First-principles data

| Crystal | System | Functional | Remark | Result |
|---|---|---|---|---|
| S-site Pt in free-standing 1T-PtS2 single layer | - | HSE06 | the defect holds the carrier little better than the perfect sheet does; such values missed their lab check | charge-state transition level (0/-) referenced to the VBM 2.78 eV; charge-state transition level (0/-) under the CBM -0.09 eV; charge-state transition energy E(0/-1) on the absolute vacuum scale -4.24 eV |
| reaction of adsorbed MoO2(NH3)Br2 to form adsorbed MoO2(HBr)(NH2)Br at the molybdenum/nitrogen-terminated (001) face of beta-phase Mo2N | - | r2SCAN+rVV10//rev-vdW-DF2 | this method puts whole depositions too far uphill | surface reaction energy ΔE, each adsorbate in its own cell 1.49 eV |
| SiH4 + bare siloxane-terminated α-quartz SiO2(0001) system | intact molecule, surface coverage 0.70 nm^-2 | HSE06-D3//r2SCAN+rVV10 | not checked against measurements | ΔE_ads (negative means binding) -0.24 eV |
| surface reaction TiNBr3(ads) → TiBr3(ads) + N(ads) on TiN(100) with mixed N/Ti termination | - | r2SCAN+rVV10//rev-vdW-DF2 | the same calculation in rev-vdW-DF2 missed its lab check; the saddle has no imaginary mode on a rigid slab | barrier height from the adsorbed reactant to the transition state 2.72 eV |
| amorphous HfO2 with 6.7 OH per nm² | (cyclopentadienyl)tris(dimethylamido)hafnium adsorbed on a full inhibitor layer of ethanol (bound by EtOH + OH* → C2H5O* + H2O; 5.9 per nm²), less one molecule per cell,, 1.19 nm² cell | transition-state theory on r2SCAN+rVV10 | not checked against measurements; one patch of a glass that a learned potential made; with estimated vibrations | Arrhenius activation energy E_a,des for desorption of the intact molecule, T = 250 °C 0.81 eV; log₁₀ of the Arrhenius prefactor for desorption of the intact molecule, in s⁻¹, at 250 °C 19.1; log10 of the molecular desorption rate constant in s⁻¹ at 150 °C 9.4; log10 of the molecular desorption rate constant in s⁻¹ at 250 °C 11.3; log10 of the molecular desorption rate constant in s⁻¹ at 350 °C 12.5 |
| In-Ga-Zn oxide (amorphous, 10:1:1 metal atomic ratio) | In atom (neighbours O at 2.13, 2.19, 2.20, 2.23 and 2.26 Å; H at 1.92 Å; nearest metal In at 3.22 Å; 1.92 Å from the defect) at an O vacancy holding one H (charge +1; as H on metal; the missing O was bonded to 2 In, 1 Ga and 1 Zn; nearest metals In at 2.1 Å, Zn at 2.2 Å, In at 2.2 Å, Ga at 2.4 Å and In at 3.6 Å) | LAK on r2SCAN geometries | such values missed their lab check, which had only other elements; a learned potential made the glass | ¹¹⁵In quadrupole coupling C_Q (eQV_zz/h) 125 MHz; electric field gradient asymmetry parameter 0.67 |
| gaseous BO(OH) | name: hydroxooxoboron | B2GP-PLYP-D3(BJ)//ωB97X-D3(BJ) | not checked against measurements | vertical IP 12.47 eV; adiabatic ionization potential 11.96 eV |
| pristine ruthenium (0001) substrate | surface Ru atom (bonded to 9 Ru, and to O and C of the adsorbate; level with the adsorbate-free surface's top heavy atom) beside reacted W(CO)6 (split into C5O5W (on Ru) and CO (on Ru)), adsorbed at a surface density of 0.99 × 10¹⁴ per cm² | r2SCAN ΔSCF on r2SCAN+rVV10 geometries | its lab check passed, but had no case like this; other products may be lower | Ru 3d5/2 XPS peak position on a Fermi-referenced binding-energy scale calibrated with one measured line 279.86 eV; XPS chemical shift of Ru 3d5/2 from the substrate component -0.13 eV; initial-state Ru 3d5/2 chemical shift referenced to the substrate signal -0.09 eV; final-state component of the Ru 3d5/2 CLS (referenced to the substrate line) -0.04 eV |
| OH⁻ + HfCl(OH) fragmentation channel in DEA to gaseous HfCl(OH)2 | - | r2SCAN-D4//ωB97X-D3(BJ) | not checked against measurements; the spin-orbit correction may lower a closed shell slightly too much | thermochemical reaction threshold ΔE(0 K) 4.13 eV |
| 4H-SiC(0001), with one OH on each top Si atom, after replacing 6.1 OH per nm² by Cl | 0.98 nm² cell | HSE06//r2SCAN+rVV10 | on the hexagonally stacked one of this polytype's two terraces; r2SCAN+rVV10 missed its lab check on level shifts; the starting surface has a lower form | E_HOMO of the slab's top half (vs. vacuum level) -7.01 eV; conduction band edge of the slab's upper half on the absolute (vacuum) scale -3.67 eV |
| amorphous In2O3 | O atom (bonded to 3 In; 3.89 Å from the defect) at interstitial H (charge -1; as a hydroxyl; nearest metals In at 2.6 Å, In at 2.7 Å, In at 2.7 Å, In at 2.8 Å and In at 2.9 Å) | LAK on r2SCAN geometries | such values missed their lab check; a learned potential made the glass; it may ionize in a larger cell; metals trap two of the electrons, and in HSE06 such forms are almost never as stable as charge +1 | ¹⁷O C_Q 5.14 MHz |
| wurtzite GaN | H_i center, charge state +1 | r²SCAN | - | QTAIM charge of a single N atom 1.0 Å away from the defect centre -1.43 e; QTAIM charge of a single Ga atom 1.9 Å away from the defect centre 1.55 e; mean Bader charge on 3 Ga atoms at 2.4 Å from the defect centre 1.63 e; mean Bader charge on 3 N atoms at 2.7 Å from the defect centre -1.60 e; mean Bader charge on 6 N atoms at 3.3 Å from the defect centre -1.61 e; QTAIM charge of a single Ga atom 3.4 Å away from the defect centre 1.63 e |